Calculated properties

ordered GeS$_{0.25}$Se$_{1.75}$ [C2], ε$_{biax}$ = +1% in the (010) plane | PBE | energy relative to the unstrained cell 0.746 meV/atom | mean in-plane stress, positive in tension 0.403 GPa
In2Ga2AlP5 [Cm], -2% biaxial strain in the (010) plane | GFN1-xTB (tight binding) | energy relative to the unstrained cell 8.027 meV/atom | mean in-plane stress, positive in tension -2.769 GPa
ordered In$_{0.875}$Ga$_{0.125}$Te$_{0.5}$Se$_{0.5}$ [Pm], [100] axis strained uniaxially by +1% | rev-vdW-DF2 | energy relative to the unstrained cell 0.453 meV/atom | uniaxial stress, positive in tension 0.454 GPa
silver aluminum ditelluride [Pm], [100] axis strained uniaxially by +1.5% | PET-OMat-S (machine-learned potential) | energy relative to the unstrained cell 0.503 meV/atom | uniaxial stress, positive in tension 0.405 GPa
MnFe2 [Fmmm], -0.8% biaxial strain in the (010) plane | MEAM (force field) | energy relative to the unstrained cell 1.434 meV/atom | mean in-plane stress, positive in tension -2.453 GPa
silicon(IV) oxide [P2$_1$3], [110] axis strained uniaxially by -1.2% | PET-OMat-S+D3(BJ) (machine-learned potential) | energy relative to the unstrained cell 0.451 meV/atom | uniaxial stress, positive in tension -0.896 GPa
In$_2$Ga$_3$AlAs$_6$ [P1], ε$_{biax}$ = +2.4% in the (001) plane | PET-OMAD-S (machine-learned potential) | energy relative to the unstrained cell 11.03 meV/atom | mean in-plane stress, positive in tension 2.920 GPa
disodium disilicate [P4/mmm], biaxially strained by +1% in the (100) plane, cell otherwise fixed | r²SCAN | energy relative to the unstrained cell 1.618 meV/atom | mean in-plane stress, positive in tension 2.615 GPa